DFT (r2SCAN) run on SrPd3Zn9 (C2/m) finished: states at the Fermi level = 0.37 per eV per atom